We ran r²SCAN on Ag2CuPSe4 (I-4) (remark: doubtful) and found that its hole eff. mass (directional harmonic avg.) is 0.254 m0.
When the yttrium iron zinc carbide Y2FeZnC (P4/mmm) (+1.2% strain applied along the [110] axis) is calculated with HSE12s, the computed energy band gap is 0.00 eV.
We ran SevenNet-l3i5 (machine-learned potential) on the lead cadmium telluride Pb3CdTe4 (Pmmm) and found that its volume is 33.7 Å³ per atom.
When the cesium silver fluoride CsAgF6 (R-3m) (at p = 1.5 GPa) is calculated with r²SCAN, the computed lowest direct bandgap is 2.067 eV.
We ran revTPSS on TiNbCr4 intermetallic (F-43m) and found that its volume is 13.2 Å³ per atom.
When PtCo3Al4 intermetallic (P4/mmm) is calculated with GGA-PBEsol, the formation energy from the elements is -0.69 eV atom⁻¹.
When NiCuGaAl intermetallic (F-43m) is calculated with HSE12s, the computed energy band gap is 0.00 eV.
When the lutetium cobalt iridium germanide LuCoIrGe2 (I-4m2) is calculated with GGA-PBEsol, the DOS within ~0.2 eV of E_F is 0.434 states/eV per atom, the Hill shear modulus is 72.89 GPa, the VRH-averaged elastic modulus E is 189.8 GPa, the second-order elastic constant C11 is 230.2 GPa, the second-order elastic constant C12 is 123.6 GPa and the second-order elastic constant C13 is 114.2 GPa.
When Ag2CuAl intermetallic (P2/m) is calculated with PET-OMat-S (machine-learned potential), the volume is 15.7 Å³ per atom.
We ran PET-OMat-S (machine-learned potential) on the calcium gold nitride Ca2AuN (R-3m) and found that its second-order elastic constant C44 is 29.45 GPa, its Poisson's ratio (Hill) is 0.262, its polycrystalline P-wave velocity is 4.078 km s⁻¹, its transverse sound velocity v_t of the polycrystalline aggregate is 2.317 km s⁻¹ and its elastic Debye temperature θ_D is 279.2 K.
We ran GGA-PBEsol on the indium gallium aluminum phosphide In3GaAlP5 (Cm) and found that its electron effective mass is 0.10 m0.
We ran GGA-PBEsol on V2MoFe (Fm-3m) and found that its Poisson's ratio (Hill) is 0.296, its polycrystalline P-wave velocity is 6.963 km s⁻¹, its transverse sound velocity v_t of the polycrystalline aggregate is 3.745 km s⁻¹ and its elastic Debye temperature θ_D is 534.7 K.
When NbNi (P4/mmm) is calculated with r2SCAN+SOC, the DOS within ~0.2 eV of E_F is 0.907 states/eV per atom and the ⟨v_F⟩ is 4.407 10⁵ m/s.
We ran r²SCAN on the calcium magnesium telluride CaMgTe2 (R-3m) (biaxially strained by -2.4% in the (0001) plane) and found that its volume is 28.4 Å³ per atom.
When GaGeSi2 (R3m) is calculated with GGA-PBEsol, the resistivity ρ at 300 K is 21.3 micro-ohm cm.
We ran HSE on SrCa2Zn2 (Cmmm) and found that its computed energy band gap is 0.00 eV.